{"compound": "orthorhombic Ni2PdO4", "space_group": "No. 65", "method": "hybrid DFT (HSE06)", "max. abs. magnetic moment per Ni atom (within atomic spheres) [Bohr magnetons]": 1.70}
{"compound": "rhombohedral CaPtO3", "space_group": "No. 148", "method": "r²SCAN shifted to the HSE06 gap", "lowest photon energy with direct absorption coefficient α_dir ≥ 1 μm⁻¹ [eV]": 3.46, "theoretical absorption onset relative to the band gap [eV]": 0.03, "lowest photon energy with direct absorption coefficient α_dir ≥ 10 μm⁻¹ [eV]": 3.73, "linear absorption coefficient (direct transitions, 589 nm) [per μm]": 0.00, "theoretical maximum power conversion efficiency of a 0.5 μm thick solar cell from direct absorption [%]": 1.4}
{"compound": "MnPd2Te3", "space_group": "P21/m", "method": "r²SCAN+rVV10", "Mn 3d orbital occupancy per atom": 5.5, "DOS-weighted average of E − EF over occupied Mn 3d states [eV]": -3.26, "Pd 4d orbital occupancy per atom": 9.3, "DOS-weighted average of E − EF over occupied Pd 4d states [eV]": -3.36, "Te 5s orbital occupancy per atom": 1.9, "DOS-weighted average of E − EF over occupied Te 5s states [eV]": -11.53}
{"compound": "orthorhombic Sc8Ru2Pt", "space_group": "No. 44", "method": "DFT (r2SCAN)", "interband imaginary permittivity ε″ at 3 eV": 17, "interband imaginary permittivity ε″ at 5 eV": 8.2}
{"compound": "tetragonal La3RuTe2", "space_group": "No. 139", "method": "r²SCAN+rVV10", "Te 5s orbital occupancy per atom": 1.6, "DOS-weighted average of E − EF over occupied Te 5s states [eV]": -11.70, "Te 5p orbital occupancy per atom": 4.5, "DOS-weighted average of E − EF over occupied Te 5p states [eV]": -3.41}
{"compound": "orthorhombic Mg2Au8In", "space_group": "No. 71", "method": "DFT (r2SCAN)", "Drude plasma energy ħΩ_p [eV]": 6.07, "RMS Fermi velocity [×10⁵ m/s]": 10.0, "interconnect figure of merit ρλ [×10⁻¹⁶ Ω m²]": 14.0, "minimum plasma frequency [eV]": 4.80, "maximum plasma energy ħω_p [eV]": 6.79, "ρ0λ along the best axis [×10⁻¹⁶ Ω m²]": 11.2}
{"compound": "trigonal RbCd(SO4)2", "space_group": "No. 147", "method": "DFT (r2SCAN)", "Drude plasma energy ħΩ_p [eV]": 0.82, "RMS Fermi velocity [×10⁵ m/s]": 0.73, "interconnect figure of merit ρλ [×10⁻¹⁶ Ω m²]": 57.4, "minimum plasma frequency [eV]": 0.65, "maximum plasma energy ħω_p [eV]": 0.89, "ρ0λ along the best axis [×10⁻¹⁶ Ω m²]": 49.6}
{"compound": "tetragonal Ca2RhCuN", "space_group": "No. 123", "method": "DFT (r2SCAN)", "ΔEf [eV per atom]": -0.48}
{"compound": "orthorhombic Cr2CoB2", "space_group": "No. 71", "method": "DFT (r2SCAN)", "Cr 3d orbital occupancy per atom": 5.1, "DOS-weighted average of E − EF over occupied Cr 3d states [eV]": -2.56, "Co 3d orbital occupancy per atom": 7.8, "DOS-weighted average of E − EF over occupied Co 3d states [eV]": -2.40, "B 2p orbital occupancy per atom": 2.6, "DOS-weighted average of E − EF over occupied B 2p states [eV]": -4.79}
{"compound": "tetragonal Np2Rh2In", "space_group": "No. 127", "method": "DFT (r2SCAN)", "V/N [Å³/atom]": 21.4}
{"compound": "tetragonal CoPt4Cu", "space_group": "No. 123", "method": "DFT (r2SCAN)", "mean net atomic charge of Co from Bader analysis [e]": 0.64, "mean net atomic charge of Pt from Bader analysis [e]": -0.26, "mean net atomic charge of Cu from Bader analysis [e]": 0.41}
{"compound": "monoclinic Rb2LaSmO4", "space_group": "No. 10", "method": "DFT (r2SCAN)", "hole mass 5° off the a-axis [m₀]": 0.88, "b-axis hole effective mass [m₀]": 1.7, "hole effective mass at 5° from the normal to the ab plane [m₀]": 3.4}